DFT (r2SCAN) predicts that WGaAcO6 (space group P312, trigonal) has an E(VB) − E(VB−1) of 0.07 eV.
r²SCAN+rVV10 predicts that PSe (space group C2/m) has an E(VB) − E(VB−1) of 1.29 eV.
r²SCAN+rVV10 gives RbCaBrCl2 (space group P4/mmm) an E(VB) − E(VB−1) of 0.00 eV.
DFT (r2SCAN) gives Sc2Nd2BaO7 (space group P42/mnm, tetragonal) an E(VB) − E(VB−1) of 0.00 eV.
r²SCAN+rVV10 predicts that Cu2K3RbAs2 (space group Pm, monoclinic) has an E(VB) − E(VB−1) of 0.25 eV.
r²SCAN+rVV10 predicts that C8H10N8O2 (space group P21/c) has an E(VB) − E(VB−1) of 0.00 eV.
DFT (r2SCAN) predicts that HfEr2Na2S6 (space group C2/m, monoclinic) has an E(VB) − E(VB−1) of 0.00 eV.
r²SCAN+rVV10 gives AlCsP2S7 (space group C2, monoclinic) an E(VB) − E(VB−1) of 0.16 eV.
r²SCAN+rVV10 predicts that lanthanum sesquichloride (space group C2/m, monoclinic) has an E(VB) − E(VB−1) of 0.36 eV.
r²SCAN+rVV10 gives Bi2SnBa2 (space group Cmc21, orthorhombic) an E(VB) − E(VB−1) of 0.43 eV.
r²SCAN+rVV10 gives C16H32O4 (space group P-1, triclinic) an E(VB) − E(VB−1) of 0.01 eV.
r²SCAN+rVV10 gives C20H14I2N4O2 (space group P-1, triclinic) an E(VB) − E(VB−1) of 0.00 eV.